First-principles data

compound & symmetry & method & magnetic moment [μB/atom] \\
\hline
rhombohedral Ru$_3$HfBa$_4$O$_{12}$ & No. 166 & r2SCAN meta-GGA & 0.00 \\
orthorhombic ZrCuTlF$_7$ & No. 63 & r2SCAN meta-GGA & 0.00 \\
CsAmI6 & R-3m & r2SCAN+rVV10 & 0.00 \\
tetragonal RhFe$_2$ & No. 139 & r2SCAN meta-GGA & 2.34 \\